First-principles data

Au<sub>4</sub>BaSb (space group #216) by DFT-PBEsol (remark: without LO-TO splitting) -> maximum zone-center phonon frequency (no LO-TO splitting) 166 cm⁻¹
ordered Hg<sub>0.4</sub>Zn<sub>0.6</sub>S (space group #160), +2% uniaxial strain along [11-20], other dimensions held by SevenNet-l3i5 (machine-learned potential) (remark: without LO-TO splitting) -> maximum zone-center phonon frequency (no LO-TO splitting) 306 cm⁻¹